compound & space group & functional & result \\
\hline
AmSb5O12 & R-3m & HSE06 & calculated least direct gap 3.39 eV \\
NaPdGaO$_{4}$ & Imma & r2SCAN & calculated least direct gap 1.78 eV \\
K$_{3}$Ce$_{2}$ZrSe$_{6}$ & C2/m & r2SCAN+rVV10 & calculated least direct gap 0.16 eV \\
Ca$_{2}$LaInSe$_{4}$ & P2/m & HSE06 & calculated least direct gap 0.95 eV; calculated band gap with spin-orbit coupling 0.26 eV; calculated least direct gap with spin-orbit coupling 0.95 eV \\
C$_{20}$H$_{22}$CdN$_{8}$O$_{6}$ & P$\bar{1}$ & r2SCAN+rVV10 & calculated least direct gap 2.21 eV \\
Li$_{2}$Hf(BO$_{3}$)$_{2}$ & P$\bar{3}$ & r2SCAN+rVV10 & calculated least direct gap 5.71 eV; calculated band gap with spin-orbit coupling 5.68 eV \\
Ta2Co2AlSb & I-42d & HSE06 & calculated least direct gap 1.37 eV; calculated band gap with spin-orbit coupling 1.31 eV; calculated least direct gap with spin-orbit coupling 1.31 eV \\
C$_{12}$H$_{8}$F$_{2}$N$_{2}$O$_{2}$ & P$\bar{1}$ & HSE06 & calculated least direct gap 3.02 eV; calculated band gap with spin-orbit coupling 3.00 eV \\